At the r2SCAN+rVV10 level, FrIBr2 in R-3m shows a splitting of the top two valence bands of 0.15 eV.

According to HSE06, Ca3Ga2As4 in Pnnm has a computed Eg of 0.84 eV.

According to r²SCAN, MoRh2Ir in Cmcm has a N(EF) of 0.73 per eV per atom.

At the r²SCAN level, Ti4CuAu in P4/mmm shows a formation energy of -0.24 eV per atom.

According to r²SCAN, Ta6CoRh5 in Immm has a DOS at the Fermi level (SOC included) of 0.76 per eV per atom and a cohesive energy including spin-orbit coupling of 6.75 eV per atom.

According to r2SCAN+rVV10, La4AuAsTe2 in P2/m has an average Bader volume per La atom of 24.0 Å^3, an average Bader volume per Au atom of 37.9 Å^3, an average Bader volume per As atom of 35.9 Å^3 and an average Bader volume per Te atom of 42.2 Å^3.

At the r2SCAN+rVV10 shifted to the HSE06 gap level, C13H9Cl2N5OS2 in P-1 shows a long-wavelength refractive index of 1.83, a high-frequency dielectric constant of 3.35, an optical constant n at 589 nm of 1.88, a birefringence Δn at long wavelengths of 0.275, a birefringence at 589 nm of 0.307 and an Abbe no. of 22.

At the r²SCAN level, HfZrAuC in R3m shows an average net Bader charge per Hf atom of 1.83 e, an average net Bader charge per Zr atom of 1.61 e, an average net Bader charge per Au atom of -1.25 e and an average net Bader charge per C atom of -2.20 e.